First-principles data

The He interstitial at the (11-20) prismatic stacking fault in ZnO in P6_3mc (displacement vector 1/2[1-101], charge state 0) was studied in r2SCAN, where its Q_Bader(He), lowest-energy fault site equals -0.04 e, its shortest interatomic distance from He at its lowest-energy position in the fault equals 2.345 Å, its Q_Bader(He), far from the fault equals -0.05 e, its nearest-neighbor distance of He far from the fault equals 2.145 Å and its defect relaxation volume away from the fault, in the bulk-like region equals 3.2 Å3.